Calculated properties

1. bixbyite In2O3 [Ia-3], Rh on In's site, charge +2, spin 1, on the In site with 6 O at a mean 2.18 Å, about Ci symmetry, nucleus: In with 6 O at 2.10 to 2.39 Å, 3.37 Å from the atom with the most spin, mean of 2 alike: DD-PBE0 on HSE06 geometries quadrupolar coupling constant CQ of ¹¹⁵In -166 MHz, site spin magnetisation (Voronoi-cell integration) 0.005 electrons